{"compound": "cubic ordered In₀.₂₅Ga₀.₇₅N", "space_group": "P4̄3m, cubic", "method": "r²SCAN", "shear modulus G [GPa]": 92, "Young's modulus of elasticity [GPa]": 235}
{"compound": "monoclinic Li₂Ti₉N₁₂", "space_group": "C2/m, monoclinic", "method": "PBEsol", "shear modulus G [GPa]": 99, "Young's modulus of elasticity [GPa]": 245}